Ni2Ga2Sn (P-3m1, no. 164), ε_biax = -3% in the (0001) plane | HSE03 | density of states within about 0.2 eV of the Fermi level: 0.203 states/eV per atom | energy relative to the unstrained cell: 20.34 meV/atom | mean in-plane stress, positive in tension: -7.476 GPa
TiPt2S3Se3 (P3m1, no. 156) | vdW-DF3-opt2 | density of states within about 0.2 eV of the Fermi level: 0.181 states/eV per atom
CoTeI (Pmmn), +2.4% uniaxial strain along [100] | rVV10 | density of states within about 0.2 eV of the Fermi level: 0.505 states/eV per atom | energy relative to the unstrained cell: 4.876 meV/atom | uniaxial stress, positive in tension: 2.379 GPa
WVN (P3m1, no. 156) | r2SCAN+SOC | density of states within about 0.2 eV of the Fermi level: 0.737 states/eV per atom | mean Fermi velocity: 4.889 10⁵ m/s
CuGaSn (F-43m, no. 216), with the lattice vectors of NiGaSn | rSCAN | density of states within about 0.2 eV of the Fermi level: 0.296 states/eV per atom | mean Fermi velocity: 11.90 10⁵ m/s
LaCu2GeSi (I4mm, no. 107) | hybrid DFT (HSE06) | density of states within about 0.2 eV of the Fermi level: 0.240 states/eV per atom | shear modulus (Hill average): 65.48 GPa | Young's modulus (Hill average): 162.0 GPa | elastic constant C11: 189.9 GPa | elastic constant C12: 43.64 GPa | elastic constant C13: 76.18 GPa
MoFeCoPb (F-43m), on the lattice of CrFeCoPb | DFT-PBEsol | density of states within about 0.2 eV of the Fermi level: 0.882 states/eV per atom | mean Fermi velocity: 2.006 10⁵ m/s | spin polarisation near the Fermi level: 56.76 % | largest spin moment on one atom: 1.290 μB
ordered Sn0.375Ge0.25Si0.375 (P3m1, no. 156), at a pressure of 0.5 GPa | OFR2 | density of states within about 0.2 eV of the Fermi level: 0.161 states/eV per atom
CoAu2CuSn2 (Immm, no. 71), uniaxially strained by +1.5% along [100] | TASK (remark: not the ground state; doubtful: the run may have ended in a false, metastable or unconverged electronic or spin state) | density of states within about 0.2 eV of the Fermi level: 0.553 states/eV per atom | spin polarisation near the Fermi level: -51.47 % | largest spin moment on one atom: 1.717 μB
Nb2VZn (P4/mmm, no. 123) | AM05 | density of states within about 0.2 eV of the Fermi level: 0.876 states/eV per atom | mean Fermi velocity: 3.269 10⁵ m/s
Ni3Au2Bi (P-6m2, no. 187) | optB88-vdW | density of states within about 0.2 eV of the Fermi level: 0.837 states/eV per atom
Au3Ag3Sn2 (P-6m2, no. 187), with the lattice vectors of Ni3Ag3Sn2 | hybrid DFT (HSE06) | density of states within about 0.2 eV of the Fermi level: 0.195 states/eV per atom
Ti6BP2 (P-62m) | DFT (r2SCAN) | density of states within about 0.2 eV of the Fermi level: 0.331 states/eV per atom
ScCo4Zn (F-43m, no. 216) | hybrid DFT (HSE06) | density of states within about 0.2 eV of the Fermi level: 0.389 states/eV per atom | spin polarisation near the Fermi level: 21.16 % | elastic constant C11: 80.87 GPa | elastic constant C12: 88.44 GPa | elastic constant C44: 69.67 GPa | largest spin moment on one atom: 1.935 μB
Ni2Al (Cmc21, no. 36) | DFT (r2SCAN) | density of states within about 0.2 eV of the Fermi level: 0.719 states/eV per atom
MnRh2Al (Fm-3m) | DFT (r2SCAN) | density of states within about 0.2 eV of the Fermi level: 0.585 states/eV per atom | mean Fermi velocity: 3.170 10⁵ m/s | spin polarisation near the Fermi level: 61.86 % | largest spin moment on one atom: 3.836 μB